Calculated properties

rhombohedral Bi4Se2S(0001) surface [R-3m, No. 166], terminated by Bi over Bi by r2SCAN+rVV10 → electron work function 4.36 eV
cubic TiW3N4(100) surface [Pm-3m, No. 221], terminated by TiWN2 over W2N2 and, on the other side, terminated by W2N2 over TiWN2 by r2SCAN meta-GGA → mean tensile surface stress τ (in-plane average) 17.1 N/m